DFT results

r2SCAN+U run on Sr3NiRh2O9 (P-3m1) finished: magnetic moment per atom = 0.40 μ_B/atom
r2SCAN+rVV10 run on C40H28MnN2O6 (P-1) finished: N 2p electron count per atom (filled states) = 3.2, occupied N 2p band center relative to the valence band maximum = -5.52 eV, H 1s electron count per atom (filled states) = 0.6, occupied H 1s band center relative to the valence band maximum = -7.27 eV, Mn 3d electron count per atom (filled states) = 5.2, occupied Mn 3d band center relative to the valence band maximum = -1.89 eV